Pd solute at the bcc Mo Σ5 (001) twist grain boundary (one solute atom per 0.99 nm²) was studied in r2SCAN meta-GGA (remark: this method missed its lab check), where its segregation energy at the most stable site, relative to a substitutional site in bulk Mo (negative = favorable segregation) equals -1.28 eV.